DFT results

Task: estimate the r²SCAN+rVV10 result for the hexagonal Ti (10-10)/cubic RuSi (100) interface (remark: this method failed a lab check: work of separation).
Answer: work of interfacial separation 4.58 J m⁻²

Q: What does r²SCAN+rVV10 give for the monoclinic SrSiO3 (10-1)/cubic ZrO2 (111) interface?
A: The work of interfacial separation is 0.91 J m⁻², the closest atomic contact across the interface is 2.11 angstrom and the interface dipole Δ is -1.04 eV.

Q: What does r²SCAN with HSE06 band edges give for the CrB/SiGe (100) interface (remark: this method failed its lab check)?
A: The ΦBn is 0.68 eV and the ΦBp is 0.36 eV.

Task: estimate the r²SCAN+rVV10 result for the cubic ZrRu (110)/cubic FeCo (110) interface.
Answer: work of interfacial separation 4.31 J m⁻², closest atomic contact across the interface 2.57 angstrom and contact potential difference Φ(ZrRu) − Φ(FeCo) -0.74 eV